Computed values

Calculations on orthorhombic Li₄Cu₂Se₃ in Immm, orthorhombic with r²SCANh yield an average volume per atom of 17 Å³ per atom.

Calculations on cubic Ba₂TiReO₆ in Fm3̄m, cubic with DFT-HSE06 yield a theoretical smallest direct band-gap energy E_g,dir of 1.82 eV and a calculated density of 7.82 g/cc.

With GW (G₀W₀@r²SCAN), we obtain for LuOI in Pmmn a theoretical energy gap of 5.4 eV.

Calculations on orthorhombic Ba₄NI₄Br in I222, orthorhombic with r²SCAN+rVV10 yield a heat of formation of -1.9 eV/atom.